DFT results

r2SCAN shifted to the HSE06 gap + spin-orbit coupling run on BiAl(BO3)2 (C2) finished: refractive index at 589 nm (along b) = 1.71, refractive index at 589 nm (at 49° from c) = 1.74, refractive index at 589 nm (at 33° from a) = 1.84
r2SCAN shifted to the HSE06 gap run on BaTb2PdO5 (P4/mbm) finished: refractive index at 589 nm (across c) = 2.17, refractive index at 589 nm (along c) = 2.27
r2SCAN+rVV10 shifted to the HSE06 gap run on Tl3O(OH) (C2/m) finished: refractive index at 589 nm (along b) = 2.73, refractive index at 589 nm (along c) = 2.87, refractive index at 589 nm (perpendicular to the bc plane) = 3.23
r2SCAN+U shifted to the HSE06 gap run on Sr4CoO6 (R-3c) finished: refractive index at 589 nm (across c) = 2.28, refractive index at 589 nm (along c) = 2.30
r2SCAN shifted to the HSE06 gap + spin-orbit coupling run on Na4UO5 (I4/m) finished: refractive index at 589 nm (across c) = 1.87, refractive index at 589 nm (along c) = 1.80
r2SCAN shifted to the HSE06 gap run on BaAg2F6 (C2/c) finished: refractive index at 589 nm (along b) = 1.59, refractive index at 589 nm (along a) = 1.72, refractive index at 589 nm (perpendicular to the ab plane) = 1.83
r2SCAN+rVV10 shifted to the HSE06 gap run on Tl2PrPmSe4 (P2/m) finished: refractive index at 589 nm (along b) = 2.99, refractive index at 589 nm (along a) = 2.99, refractive index at 589 nm (perpendicular to the ab plane) = 3.04
r2SCAN shifted to the HSE06 gap run on Ba5V3O12Cl (P63/m) finished: refractive index at 589 nm (across c) = 1.91, refractive index at 589 nm (along c) = 1.92
r2SCAN shifted to the HSE06 gap run on Rb2Mg2HF5 (P4/mmm) finished: refractive index at 589 nm (across c) = 1.51, refractive index at 589 nm (along c) = 1.52
r2SCAN shifted to the HSE06 gap run on La2ScTaO7 (Imma) finished: refractive index at 589 nm (along a) = 2.11, refractive index at 589 nm (along b) = 2.07, refractive index at 589 nm (along c) = 2.10
r2SCAN shifted to the HSE06 gap run on Ca4PbS5 (C2/m) finished: refractive index at 589 nm (along b) = 2.43, refractive index at 589 nm (at 56° from a) = 2.43, refractive index at 589 nm (at 27° from c) = 2.45
r2SCAN+rVV10 shifted to the HSE06 gap run on Fr2Li2HfTe4 (C222) finished: refractive index at 589 nm (along a) = 2.42, refractive index at 589 nm (along b) = 2.41, refractive index at 589 nm (along c) = 2.40